amorphous InGaZnO4, O atom (neighbours Ga at 1.89 Å (which has 4 O), Ga at 1.92 Å (4 O), In at 2.20 Å (5 O), Zn at 2.20 Å (5 O); 2.54 Å from the defect) at an O vacancy (charge +2; the missing O was bonded to 3 In and 1 Ga; nearest metals Ga at 2.2 Å, In at 2.2 Å, In at 2.3 Å, In at 2.6 Å and Ga at 3.4 Å) | r2SCAN with a full core hole (remark: such values missed their lab check; a learned potential made the glass) | shift of the onset of the O K-edge absorption (relative to the same atom without the defect): -0.03 eV | shift of the centroid of the O K-edge absorption (relative to the same atom without the defect): -0.14 eV